Computed values

Sc2NiP (Amm2) | HSE06 | lowest zone-centre optic mode frequency (negative when imaginary) 167.2 cm-1
Hf3TaRh4 (Cm) | PET-OMat-S (machine-learned potential) | Voigt–Reuss–Hill shear modulus 49.32 GPa | VRH Young's modulus 136.0 GPa | max. Γ phonon freq. (computed cell) 198.0 cm-1 | formation energy referenced to the P21/m phases of TaRh and HfRh 9.902 meV/atom | Voigt-Reuss-Hill Poisson ratio ν_VRH 0.379 | longitudinal wave speed c_L in a polycrystal 4.335 km s⁻¹
Hf2Pd3Ag (P4mm) | HSE06 | atomic volume 17.3 Å³/atom
AgAt (F-43m) | PBEsol (remark: without LO-TO splitting) | ω_max(Γ) 98 cm-1